First-principles data

| Compound | System | Functional | Remark | Result |
|---|---|---|---|---|
| Si3N4/Al0.25Ga0.75N structure with polar interfaces | N atom (bonded to 1 H at 1.01 Å, 1 Al at 1.91 Å and 2 Ga at 1.96 to 1.97 Å; bonded to the added H; 6.1 Å into the Al0.25Ga0.75N from the interface at the N face (000-1) of Al0.25Ga0.75N) at interstitial H (charge +1; 5.1 Å into the Al0.25Ga0.75N from the interface at the N face (000-1) of Al0.25Ga0.75N) in a stack | PBEsol ΔSCF on HSE06 geometries | atoms' shifts narrowly missed their lab check; one small model of the interface | N 1s core-level shift relative to the same atom in the defect-free structure 1.24 eV; initial-state contribution to the N 1s core-level shift relative to the same atom without the defect 0.94 eV; final-state contribution to the N 1s core-level shift relative to the same atom without the defect 0.30 eV |
| bare Ru(0001) | loss peak (mostly the symmetric C-H stretch of CH3 bonded to C) in the infrared difference spectrum (after less before, reacting groups only, field normal to the surface, 20 cm-1 line width) of the step Et* → CH2=CH2* + H* (earlier: Et is adsorbed alone), 1.0 nm² cell | r²SCAN+rVV10 | not checked against measurements; the product may have lower forms | decrease in IR intensity per cell (single-line equivalent, matched by peak height) 15 km/mol |